Calculated properties

Calculations on the yttrium aluminum indium oxide Y2AlInO6 in Cm, no. 8 ((100) plane strained biaxially by -2%) with PBEsol yield a volume of 12.4 Å³ per atom. With r2SCAN, we obtain for intermetallic MgMnCo2 in P4/mmm, no. 123 ((001) plane strained biaxially by -2.25%) a D(E) averaged from about 0.2 eV below to about 0.2 eV above EF of 0.766 states/eV per atom, a mean Fermi velocity ⟨vF⟩ of 2.602 10⁵ m/s, a degree of spin polarisation around EF of 7.58 %, a maximum site-projected spin moment of 2.531 μ_B, an energy difference ΔE with respect to the unstrained lattice of 9.329 meV atom⁻¹ and an avg. in-plane stress (+ = tension) of -5.379 GPa. With HSE06, we obtain for Br1 Cl3 I4 Sr4 in P1, no. 1 a computed energy band gap of 5.18 eV. Calculations on the thallium copper sulfide TlCuS in P4/nmm, no. 129 with TM (remark: doubtful: the gap is so narrow that the bands may be crossed or inverted) yield a computed Eg (direct) of 0.786 eV. With PBEsol, we obtain for K2Te (potassium telluride) in Cmcm, no. 63 (remark: without LO-TO splitting) a highest phonon wavenumber at q = 0 (without LO–TO splitting) of 144 cm⁻¹. Calculations on Cd2 S3 Te1 Zn2 in Amm2, no. 38 (at 4 GPa) with rMGGAC yield a computed Eg (direct) of 1.278 eV. Calculations on TaVMoP3 in Cm with HSE06 (remark: doubtful: it includes the strain energy of another functional's geometry) yield a heat of formation of -0.89 eV per atom. Calculations on S3 Se3 V1 Zr2 in P3m1, no. 156 with TASK yield a net magnetization of 0.11 μB per atom. With r2SCAN, we obtain for intermetallic Cd7Sn3 in C2/m, no. 12 (remark: without LO-TO splitting) a highest phonon wavenumber at q = 0 (without LO–TO splitting) of 110 cm⁻¹. With r2SCAN, we obtain for the strontium europium iridium germanide SrEuIr4Ge4 in Cmmm, no. 65 (remark: without LO-TO splitting) a highest phonon wavenumber at q = 0 (without LO–TO splitting) of 252 cm⁻¹. Calculations on the calcium tungsten sulfide CaWS4 in I41/a, no. 88 with DD-RSH-CAM yield a computed Eg (direct) of 2.104 eV. With PBEsol, we obtain for the lithium calcium phosphide LiCaP in P63/mmc, no. 194 (remark: without LO-TO splitting) a highest phonon wavenumber at q = 0 (without LO–TO splitting) of 470 cm⁻¹.